Simulation summary

DFT-LDA gives ordered Ga2S2Te0.5Se0.5 [Imm2, no. 44] a CBM effective mass of 0.38 m_e.

r2SCAN meta-GGA gives Ni8V [I4/mmm, no. 139] an electronic density of states near the Fermi level (within about 0.2 eV) of 0.944 states/eV per atom, a spin polarisation in the vicinity of the Fermi level of -60.63 % and a largest on-site spin moment of 0.491 Bohr magnetons.